Computed values

r2SCAN-L run on Sc5Pd2Au (space group I4/mcm), Hf substituting for Sc (12-fold site), 1 in 20 (remark: doubtful: it includes the strain energy of another functional's geometry) finished: substitutional energy = 0.6 eV
GGA-PBEsol run on cubic Y2O3 (space group Ia-3, cubic), Na_{Y} (site 1 of 2), 1 in 16 finished: substitutional energy = 9.2 eV
MACE-MPA-0 (machine-learned potential) run on orthorhombic Mo5B3 (space group Fmmm, orthorhombic), Ga_{B} (10-fold site), 1 in 12 finished: substitutional energy = 0.4 eV
GGA-PBEsol run on tetragonal ordered Cd0.4Zn0.6Se (space group I-4m2, tetragonal), Ga_{Zn} (site 1 of 2), 1 in 9 (remark: doubtful: it relaxed to a cell whose proportions differ from the given one's by over 8%) finished: substitutional energy = 1.2 eV
MACE-MPA-0 (machine-learned potential) run on monoclinic WSi7C8 (space group Pm, monoclinic), Ge_{C} (site 2 of 8), 1 in 16 finished: substitutional energy = 3.7 eV
PET-OMat-S (machine-learned potential) run on Nb2Pd9In (space group P4/mmm), Zn substituting for Pd (site 4 of 4), 1 in 18 finished: substitutional energy = 0.8 eV
GGA-PBEsol run on orthorhombic Sr2Au3Sn4Ge (space group C222, orthorhombic), Ag_{Au} (5-fold site), 1 in 9 finished: substitutional energy = 0.6 eV
r²SCAN run on tetragonal BeAg2SnS4 (space group I-4, tetragonal), In_{Sn}, 1 in 4 finished: substitutional energy = 0.2 eV